Computed values

Task: estimate the r2SCAN+rVV10 result for CsK₂P₁₁ (R32).
Answer: crystal density 2.15 g cm⁻³, energy relative to competing phases 32 meV atom⁻¹ and cohesion energy 3.33 eV/atom

Q: What does r2SCAN+rVV10 give for Al₂Ba₂GeSi (P6̄m2)?
A: The crystal density is 4.27 g cm⁻³, the energy relative to competing phases is 1 meV atom⁻¹, the cohesion energy is 4.00 eV/atom and the DOS(EF) is 0.46 per eV per atom.

As measured, O3W (P21/c) has a density of 7.1369 g/cm³ (specific gravity).
Task: estimate the r2SCAN+D4 result for O₃W (I4mm).
Answer: crystal density 5.96 g cm⁻³ and energy relative to competing phases 151 meV atom⁻¹

Q: What does r2SCAN meta-GGA give for BaRa₃ (Pm3̄m)?
A: The crystal density is 4.67 g cm⁻³, the energy relative to competing phases is 26 meV atom⁻¹, the cohesion energy is 1.58 eV/atom and the DOS(EF) is 0.88 per eV per atom.

Q: What does optB86b-vdW give for SbTcW (F4̄3m)?
A: The crystal density is 11.68 g cm⁻³, the energy relative to competing phases is 254 meV atom⁻¹ and the DOS(EF) is 0.16 per eV per atom.

Task: estimate the r2SCAN+rVV10 result for FLiO₃S (C2/m).
Answer: crystal density 2.41 g cm⁻³, energy relative to competing phases -33 meV atom⁻¹ and cohesion energy 4.31 eV/atom

Experimentally, BiFO (zavaritskite, P4/nmm) has a density of 9 g/cm³ (synthetic).
Task: estimate the r2SCAN meta-GGA result for BiFO (Pbcm).
Answer: crystal density 9.16 g cm⁻³, energy relative to competing phases -25 meV atom⁻¹ and cohesion energy 3.95 eV/atom

Task: estimate the r2SCAN meta-GGA result for CoNiP (F4̄3m).
Answer: crystal density 7.18 g cm⁻³, energy relative to competing phases -16 meV atom⁻¹, cohesion energy 4.76 eV/atom and DOS(EF) 0.41 per eV per atom

Measurements on ZnSiP2 (I-42d) find a density of 3.39 g/cm³ (X-ray).
Task: estimate the r2SCAN meta-GGA result for ZnSiP2 (P-4m2).
Answer: crystal density 3.42 g cm⁻³, energy relative to competing phases 48 meV atom⁻¹ and cohesion energy 3.58 eV/atom

Task: estimate the r2SCAN meta-GGA result for GeO₄Pt (Fdd2).
Answer: crystal density 9.09 g cm⁻³ and cohesion energy 4.71 eV/atom

Q: What does r2SCAN meta-GGA give for HgIn₂Se₂ (P6̄m2)?
A: The crystal density is 6.04 g cm⁻³, the energy relative to competing phases is 38 meV atom⁻¹ and the cohesion energy is 2.57 eV/atom.

In experiments on InPS4 (I-4), the density is 3.16 g/cm³ (tetragonal).
Q: What does rev-vdW-DF2 give for InPS₄ (I4̄)?
A: The crystal density is 3.13 g cm⁻³ and the energy relative to competing phases is -1 meV atom⁻¹.

Q: What does r2SCAN meta-GGA give for TbPd2Bi (Fm-3m)?
A: The crystal density is 11.76 g cm⁻³, the energy relative to competing phases is 111 meV atom⁻¹ and the DOS(EF) is 0.27 per eV per atom.

Task: estimate the r2SCAN+rVV10 result for Cl₄ISc (C2/c).
Answer: crystal density 2.89 g cm⁻³, energy relative to competing phases 41 meV atom⁻¹ and cohesion energy 3.54 eV/atom

Task: estimate the r2SCAN+D4 result for Hg2IF3 (P3m1).
Answer: crystal density 8.21 g cm⁻³ and DOS(EF) 0.09 per eV per atom

When Cl6K2Sn (cubic, Fm-3m) is measured, the density is 2.71 g/cm³.
Task: estimate the r2SCAN+rVV10 result for monoclinic Cl₆K₂Sn.
Answer: crystal density 2.79 g cm⁻³, energy relative to competing phases -121 meV atom⁻¹ and cohesion energy 3.26 eV/atom

Q: What does r2SCAN+rVV10 give for As₂KSn₂ (P6₃/mmc)?
A: The crystal density is 5.05 g cm⁻³, the cohesion energy is 3.16 eV/atom and the DOS(EF) is 0.334 per eV per atom.

Q: What does DFT (PBE) give for CuLiMgTe₂ (P3m1)?
A: The crystal density is 5.06 g cm⁻³, the energy relative to competing phases is 74 meV atom⁻¹ and the cohesion energy is 2.90 eV/atom.

Q: What does r2SCAN+rVV10 give for Nb₂PTe₂ (P6₃/mmc)?
A: The crystal density is 6.98 g cm⁻³, the energy relative to competing phases is 78 meV atom⁻¹, the cohesion energy is 5.12 eV/atom and the DOS(EF) is 0.60 per eV per atom.

Task: estimate the r2SCAN meta-GGA result for BaF₄O₂U (I4̄).
Answer: crystal density 4.61 g cm⁻³, energy relative to competing phases 148 meV atom⁻¹ and cohesion energy 5.71 eV/atom

Q: What does r2SCAN+rVV10 give for OSiSr₃ (Pnma)?
A: The crystal density is 4.03 g cm⁻³, the energy relative to competing phases is -24 meV atom⁻¹ and the cohesion energy is 4.23 eV/atom.

Q: What does rev-vdW-DF2 give for Cl₂Ge (Pnnm)?
A: The crystal density is 3.10 g cm⁻³.

Task: estimate the r2SCAN+U result for MnNi₃O₄ (R3̄m).
Answer: crystal density 6.40 g cm⁻³

Experiment gives Na2S (Fm-3m) a density of 1.856 g/cm³ (293 K) and a cohesive energy of 204.7 kcal/mol (experimental atomization energy per formula unit).
Q: What does r2SCAN meta-GGA give for Na2S (Pnma)?
A: The crystal density is 2.04 g cm⁻³, the energy relative to competing phases is 35 meV atom⁻¹ and the cohesion energy is 2.94 eV/atom.